Computed values

According to r2SCAN, a (010) slab of SrAu2SiSe4 (No. 23) (15.4 Å film) has an electron affinity χ of 3.85 eV.